compound  system  theory  remark  initial-state Zn 1s binding energy relative to the average for zinc in the defect-free film [eV]  initial-state contribution to the Zn 1s binding energy shift, referenced to the same atom with no defect present [eV]
amorphous InGaZnO4  Zn atom (bonded to 4 O; 3.62 Å from the defect) at interstitial H (charge -1; as a hydroxyl; nearest metals Ga at 2.2 Å, Zn at 2.3 Å, Ga at 2.7 Å, Ga at 2.7 Å and In at 3.0 Å)  r²SCAN  not checked against measurements; a learned potential made the glass; metals trap two of the electrons, and in HSE06 such forms are almost never as stable as charge +1; without the cell's charged background, about 0.2 eV higher per unit of positive charge; with the core hole its sign may differ  -0.33  -0.01